Simulation summary

Nb5Ga2C4 in P63/mmc by DFT-PBEsol → theoretical density 7.53 g cm⁻³, E$_{hull}$ (compound itself excluded from the hull) 12 meV per atom, total density of states (TDOS) at E$_{F}$ 0.45 per eV per atom
Ga17As15 in I-43m by r2SCAN+rVV10 → theoretical density 5.30 g cm⁻³, E$_{hull}$ (compound itself excluded from the hull) 47 meV per atom, atomization energy per atom 3.41 eV per atom, total density of states (TDOS) at E$_{F}$ 0.18 per eV per atom
MoGa$_{32}$Sn$_{7}$Sb$_{16}$Te$_{8}$ in P-42m, no. 111 by r2SCAN+rVV10 → theoretical density 5.50 g cm⁻³, E$_{hull}$ (compound itself excluded from the hull) 90 meV per atom, atomization energy per atom 3.13 eV per atom, total density of states (TDOS) at E$_{F}$ 0.00 per eV per atom
Ba$_{3}$SbTe in P3m1, no. 156 by r2SCAN+rVV10 → theoretical density 4.09 g cm⁻³, E$_{hull}$ (compound itself excluded from the hull) 179 meV per atom, atomization energy per atom 3.73 eV per atom, total density of states (TDOS) at E$_{F}$ 0.40 per eV per atom
Mg$_{9}$Sb$_{2}$Te$_{6}$ in P-42m, no. 111 by r2SCAN+rVV10 → theoretical density 3.75 g cm⁻³, E$_{hull}$ (compound itself excluded from the hull) 82 meV per atom, atomization energy per atom 2.96 eV per atom
AsSe2 in P21/c by r2SCAN+rVV10 → theoretical density 5.01 g cm⁻³, E$_{hull}$ (compound itself excluded from the hull) 14 meV per atom, atomization energy per atom 2.91 eV per atom
Nb$_{4}$Al$_{4}$Si$_{4}$C$_{11}$ in P3m1, no. 156 by DFT-r2SCAN → theoretical density 4.74 g cm⁻³, E$_{hull}$ (compound itself excluded from the hull) 64 meV per atom, atomization energy per atom 6.53 eV per atom, total density of states (TDOS) at E$_{F}$ 0.07 per eV per atom
AlZr$_{2}$Te$_{2}$ in I4/mmm, no. 139 by r2SCAN+rVV10 → theoretical density 6.50 g cm⁻³, E$_{hull}$ (compound itself excluded from the hull) 263 meV per atom, atomization energy per atom 4.82 eV per atom, total density of states (TDOS) at E$_{F}$ 0.81 per eV per atom